Computed values

bare Co(0001), surface Co atom (bonded to H and 9 Co, and to Si of the adsorbate; 0.1 Å above the adsorbate-free surface's top heavy atom; one of 3 alike) beside reacted SiH3(NiPr2) (split into C6H15NSi (on Co) and 2 × H (on Co)), coverage 1.19 per nm² by r2SCAN+rVV10 (remark: other products may be lower) → bond length d(Co-H) 1.66 Å, lower end of the Co–Co bond-length range 2.43 Å, longest Co–Co bond length 2.60 Å, cobalt–silicon bond distance to the adsorbate 2.20 Å